DFT results

At the PBEsol level, CoPdSi2 (P21) (-1.5% biaxial strain in the (001) plane) shows a volume per atom of 12.1 Å3/atom.
At the PBEsol level, AuInS2 (P3m1) shows a lowest zone-centre optic mode frequency (negative when imaginary) of 21.02 cm⁻¹.
According to PBEsol, MnCu2Al Heusler alloy has a computed band-gap energy of 0.00 eV. Measurements on it find a band gap of 0 eV (Heusler, metallic, no gap).
According to GFN1-xTB (tight binding), ordered Ga0.8Al0.2P (Imm2) (-3.6% biaxial strain in the (001) plane, other dimensions held) has an E(ε) − E(0) of 30.52 meV atom⁻¹ and an average of the two in-plane principal stresses (tension taken as positive) of -6.661 GPa.
At the MACE-MPA-0+D3(BJ) (machine-learned potential) level, CuAsBr4 (C2/m) (remark: without LO-TO splitting) shows a highest optical phonon frequency at Γ of 222 cm⁻¹.
At the PBEsol level, Si5CGe4 (Imm2) shows an E_f of 0.13 eV per atom.
According to r2SCAN, SnSb (P6/mmm) has an a of 3.248 Å, a length of lattice vector c of 6.161 Å, a volumetric mass density of 7.092 g cm⁻³, an avg. NN distance rNN of 3.080 Å and a min. NN distance for Sn of 3.080 Å. As measured, SnSb (B1, Fm-3m) has a density of 6.94 g/cm³.
According to PET-OMAD-S (machine-learned potential), B2 NiAl (+2% uniaxial strain along [111]) has an E(ε) − E(0) of 3.685 meV atom⁻¹ and a uniaxial stress σ (positive in tension) of 4.911 GPa.